Simulation summary

When BaMg2Si2O7 (space group C2/c, #15) is calculated with PET-MAD-S 1.6 (machine-learned potential), the lowest ω_opt(Γ) (< 0 if imaginary) is 58.74 cm⁻¹.